## α-Al₂O₃ (0001), clean surface, reaction AlCl3* + TMEDA(g) → AlCl3(TMEDA)* (TMEDA = tetramethylethylenediamine) at a top Al atom (originally bonded to 3 O), 1.37 nm² supercell
RPBE//r2SCAN+rVV10 results
remark: not checked against measurements; a state may be metastable
ΔE_rxn for the ligand-uptake step: 2.49 eV